DFT results

compound & space group & theory & result \\
\hline
LaCuGa₄ & Cmcm & r2SCAN & La 5d partial density of states at the Fermi level per eV per La atom 0.43; La 4f partial density of states at the Fermi level per eV per La atom 0.12; Cu 3d partial density of states at the Fermi level per eV per Cu atom 0.10; Ga 4s partial density of states at the Fermi level per eV per Ga atom 0.080; Ga 4p partial density of states at the Fermi level per eV per Ga atom 0.23 \\
Rb₂ReCl₄F₂ & C2/m & r2SCAN+rVV10 & energy above the convex hull 41 meV/atom; cohesive energy of the solid 3.87 eV per atom; theoretical density 4.22 g/cm³; formation energy with SOC -2.006 eV per atom \\
AlCrNbO₆ & P4₂nm & r2SCAN+U & V/N 10.0 Å3/atom \\
Ba₂NpTiO₆ & Fm3̄m & r2SCAN & formation enthalpy -3.41 eV per atom \\
MnCuAu₂ & Pmmn & r2SCAN & total DOS at the Fermi energy calculated with SOC 0.36 per eV per atom \\
Zr4Co3Ge & Pm & r2SCAN & mean Bader charge on zirconium atoms 1.38 e; mean Bader charge on cobalt atoms -1.36 e; mean Bader charge on germanium atoms -1.46 e \\
Rb₂PuTa₂O₇ & I4/mmm & r2SCAN+U & Pu magnetic moment 5.04 Bohr magnetons \\
USeI & Pmmn & r2SCAN+rVV10 & EFG Vzz (Se) 0.47 ×10²¹ V/m²; Se quadrupolar asymmetry parameter ηQ 0.89; EFG Vzz (I) -9.97 ×10²¹ V/m²; I quadrupolar asymmetry parameter ηQ 0.29; magnitude of e²qQ/h at the I site 166 MHz; highest I NQR frequency 49.0 MHz \\
Zr₅Sb₃Se & P6₃/mcm & r2SCAN & total DOS at the Fermi energy calculated with SOC 0.61 per eV per atom \\
BaPtAgSb₂ & P4/nmm & r2SCAN+rVV10 & total DOS at the Fermi energy calculated with SOC 0.28 per eV per atom \\
Ba₂Ga₃Ge & Pmm2 & r2SCAN & formation enthalpy -0.63 eV per atom \\
ThTeO₅ & C2/c & r2SCAN & average electron effective mass 0.52 mₑ \\
Ti5NbIr6 & Immm & r2SCAN & absorptive part of the interband relative permittivity at 0.5 eV 47; absorptive part of the interband relative permittivity at 0.75 eV 20; absorptive part of the interband relative permittivity at 1 eV 32; absorptive part of the interband relative permittivity at 1.25 eV 32; absorptive part of the interband relative permittivity at 1.5 eV 31; absorptive part of the interband relative permittivity at 2 eV 34 \\
Sr2MgPt2 & Immm & r2SCAN & EFG Vzz (Sr) -5.69 ×10²¹ V/m²; Sr quadrupolar asymmetry parameter ηQ 0.92; magnitude of e²qQ/h at the Sr site 42.0 MHz; highest Sr NQR frequency 6.49 MHz; EFG Vzz (Mg) 2.79 ×10²¹ V/m²; Mg quadrupolar asymmetry parameter ηQ 0.81 \\
DyMoB₄ & Pbam & r2SCAN & mean Bader charge on dysprosium atoms 1.67 e; mean Bader charge on molybdenum atoms 0.75 e; mean Bader charge on boron atoms -0.61 e \\
Y₃Co₂Ga₄ & C2/m & r2SCAN & second-order elastic constant C44 53.7 GPa; second-order elastic constant C55 44.5 GPa; second-order elastic constant C66 63.8 GPa; second-order elastic constant C15 14.7 GPa; second-order elastic constant C25 -5.4 GPa; second-order elastic constant C35 -13.6 GPa \\
RbK₃H₄ & I4/mmm & r2SCAN+SOC & spin-orbit-induced spin splitting in the valence band 0.00 meV; coefficient α of the SOC-induced valence-band spin splitting 0.00 eV Å; spin-splitting energy ΔE (CB) 0.00 meV; spin-splitting coefficient αCB 0.00 eV Å \\
Y₃TaN₄ & Cmmm & r2SCAN & spectral position of the reflectivity minimum 500 nm; dip reflectance 6 % \\
Bi3InTa4O16 & P1 & r2SCAN & mh* at 12° from [11̄0] 1.4 mₑ; effective mass of holes at 25° to the a-axis 3.6 mₑ; hole effective mass at 6° from the normal to the ab plane 16 mₑ \\
RbTlGeO2S & P-1 & r2SCAN & electron effective mass along a direction 13° from [111] 1.6 mₑ; effective mass of electrons at an angle of 18° to the normal of the (100) plane 1.8 mₑ; electron effective mass along a direction 15° from [011̄] 3.1 mₑ \\
Sc12NbC7 & R-3 & r2SCAN & ρλ figure of merit along the worst transport axis 40.3 ×10⁻¹⁶ Ω m² \\
CsNiHfS₃ & Cmcm & r2SCAN & magnitude of e²qQ/h at the Ni site 48.9 MHz; highest Ni NQR frequency 24.6 MHz; EFG Vzz (Hf) 5.28 ×10²¹ V/m²; Hf quadrupolar asymmetry parameter ηQ 0.31; magnitude of e²qQ/h at the Hf site 430 MHz; highest Hf NQR frequency 91.3 MHz \\
La₂Ni₃ZnSb₄ & P4̄m2 & r2SCAN & theoretical density 7.97 g/cm³ \\
C₃₂H₂₄Cl₂Cu₂N₄O₆ & P1̄ & r2SCAN+rVV10 & effective DOS Nv (T = 300 K) 5.8e+20 per cm³; spacing between the uppermost valence band and the next one of like spin 0.03 eV; absolute energy difference between the majority- and minority-spin VBMs 0.18 eV \\
CsH₆I₃ & P1̄ & r2SCAN+rVV10 & energy above the convex hull 42 meV/atom; cohesive energy of the solid 2.26 eV per atom; theoretical density 3.24 g/cm³; formation energy with SOC -0.335 eV per atom \\
Fr₃LaNb₂O₈ & P3̄m1 & r2SCAN & in-plane (ab) electron effective mass 0.41 mₑ; electron effective mass along the c axis 0.44 mₑ \\
MnFe₆Ge & P6̄m2 & r2SCAN & ρλ figure of merit along the worst transport axis 20.1 ×10⁻¹⁶ Ω m²; current spin polarization 52 % \\
La₆As₃P₂Te & C2/m & r2SCAN+rVV10 & avg. Bader vol. (La) 23.0 Å³; avg. Bader vol. (As) 35.7 Å³; avg. Bader vol. (P) 34.4 Å³; avg. Bader vol. (Te) 39.9 Å³ \\
AgPdO₂ & P2/m & r2SCAN & bulk elastic modulus 135 GPa \\
Ni2Pd8Ag & C2/m & r2SCAN & EFG Vzz (Ni) 2.62 ×10²¹ V/m²; Ni quadrupolar asymmetry parameter ηQ 0.78; magnitude of e²qQ/h at the Ni site 10.2 MHz; highest Ni NQR frequency 5.62 MHz; EFG Vzz (Ag) 0.92 ×10²¹ V/m²; Ag quadrupolar asymmetry parameter ηQ 0.62 \\
Cu₆Zn₃Ga₂ & C2/m & r2SCAN & EFG Vzz (Ga) 7.47 ×10²¹ V/m²; Ga quadrupolar asymmetry parameter ηQ 0.56; magnitude of e²qQ/h at the Ga site 30.9 MHz; highest Ga NQR frequency 16.2 MHz \\
Mn2InC & P63/mmc & r2SCAN & absorptive part of the interband relative permittivity at 0.5 eV 35; absorptive part of the interband relative permittivity at 0.75 eV 26; absorptive part of the interband relative permittivity at 1 eV 30; absorptive part of the interband relative permittivity at 1.25 eV 32; absorptive part of the interband relative permittivity at 1.5 eV 32; absorptive part of the interband relative permittivity at 2 eV 23 \\